DFT results

| compound | system | method | remark | result |
|---|---|---|---|---|
| Si(100)-(2×1), with one H on each dimer atom | etch step (*Si)2(*SiH)SiH + HCl(g) → (*Si)2SiHCl + *SiH2 (HCl breaking the Si-Si dimer bond; biaxially strained by +2%), 1.23 nm² cell | r2SCAN+rVV10 | - | length of the new Si-Cl bond in the product 2.07 Å; length of the new Si-H bond in the product 1.48 Å |
| Si₀.₅Ge₀.₅(100)-(2×1):H (one H per dimer atom) | etch step (*Ge)(*GeH)(*Si)SiH + HCl(g) → (*GeH)(*Si)SiHCl + *GeH (HCl breaking the Si-Ge back bond), attack on the 2.40 Å bond of Si, initial distances to H, Si, Ge and Ge of 1.49, 2.36, 2.40 and 2.45 Å respectively, 1.22 nm² slab cell | r2SCAN+rVV10 | one random arrangement of the alloy | length of the new Si-Cl bond in the product 2.08 Å; length of the new Ge-H bond in the product 1.53 Å |
| amorphous SiO₂ with a surface concentration of 1.4 free –OH sites/nm² | etch step (*O)3Si(OH) + HCl(g) → (*O)3SiCl + H2O(g) (HCl replacing OH), initial d(Si-O) = 1.62, 1.64, 1.64, 1.66 Å at the reacting Si, 1.62 Å bond broken, cell area 1.45 nm² | r2SCAN+rVV10 | one patch of a glass that a learned potential made; one site of one small amorphous model; other bonds change too; the surface is metastable, as it has a lower form | length of the new Si-Cl bond in the product 2.03 Å |
| amorphous Si3N4 with 4.3 F and 4.3 NH per nm² | etch step (*N)2SiF2 + HCl(g) → (*N)SiClF2 + *NH (HCl breaking the Si-N back bond; once the site has reacted with 1 HF), at the Si that starts bonded to F at 1.58, F at 1.58, N at 1.72 and N at 1.74 Å, whose 1.72 Å bond breaks, 1.16 nm² cell | r2SCAN+rVV10 | its edge-sharing tetrahedra may be unusually reactive; one patch of a glass that a learned potential made; one site of one small amorphous model; the surface is metastable, as it has a lower form | length of the new Si-Cl bond in the product 2.04 Å; length of the new N-H bond in the product 1.01 Å |